Simulation summary

YCuMoWO8 in P1, no. 1 by hybrid DFT (HSE06) (remark: doubtful: it includes the strain energy of another functional's geometry) => mixing energy relative to YCuW2O8 and YCuMo2O8 in the P-1 structure 2.178 meV atom⁻¹